MoSiC2 in R3m by DFT-PBEsol => density of states within about 0.2 eV of the Fermi level 0.393 states/eV per atom, mean Fermi velocity 3.052 10⁵ m/s
epsilon-HfH2 in I4/mmm, (100) slab, 5.2 Å thick film by DFT-r2SCAN => density of states within about 0.2 eV of the Fermi level 0.304 states/eV per atom